Tl2Pd2US4 in C2/m
functional: r2SCAN
6s-projected local density of states at the Fermi level per eV per thallium atom: 0.012
6p-projected local density of states at the Fermi level per eV per thallium atom: 0.040
4d-projected local density of states at the Fermi level per eV per palladium atom: 0.33
6d-projected local density of states at the Fermi level per eV per uranium atom: 0.048
5f-projected local density of states at the Fermi level per eV per uranium atom: 0.28
3p-projected local density of states at the Fermi level per eV per sulfur atom: 0.15

Sc10Sn3Sb3 in P-62m
functional: r2SCAN
3d-projected local density of states at the Fermi level per eV per scandium atom: 1.04
5s-projected local density of states at the Fermi level per eV per tin atom: 0.004
5p-projected local density of states at the Fermi level per eV per tin atom: 0.072
5s-projected local density of states at the Fermi level per eV per antimony atom: 0.005
5p-projected local density of states at the Fermi level per eV per antimony atom: 0.050

AgSb4 in P21/c
functional: r2SCAN+rVV10
4d-projected local density of states at the Fermi level per eV per silver atom: 0.11
5s-projected local density of states at the Fermi level per eV per antimony atom: 0.041
5p-projected local density of states at the Fermi level per eV per antimony atom: 0.32

Sr2Zn3Ga in Cm
functional: r2SCAN
4d-projected local density of states at the Fermi level per eV per strontium atom: 0.62
3d-projected local density of states at the Fermi level per eV per zinc atom: 0.006
4s-projected local density of states at the Fermi level per eV per gallium atom: 0.026
4p-projected local density of states at the Fermi level per eV per gallium atom: 0.43

YMgZn4 in P6/mmm
functional: r2SCAN
4d-projected local density of states at the Fermi level per eV per yttrium atom: 1.43
3d-projected local density of states at the Fermi level per eV per zinc atom: 0.010

Y2Pd3Zn5 in C2/c
functional: r2SCAN
4d-projected local density of states at the Fermi level per eV per yttrium atom: 0.81
4d-projected local density of states at the Fermi level per eV per palladium atom: 0.12
3d-projected local density of states at the Fermi level per eV per zinc atom: 0.007

Nb5Zn in Cmmm
functional: r2SCAN
4d-projected local density of states at the Fermi level per eV per niobium atom: 0.99
3d-projected local density of states at the Fermi level per eV per zinc atom: 0.028

Y2HfAs3 in P-3m1
functional: r2SCAN
4d-projected local density of states at the Fermi level per eV per yttrium atom: 0.23
5d-projected local density of states at the Fermi level per eV per hafnium atom: 0.72
4s-projected local density of states at the Fermi level per eV per arsenic atom: 0.003
4p-projected local density of states at the Fermi level per eV per arsenic atom: 0.080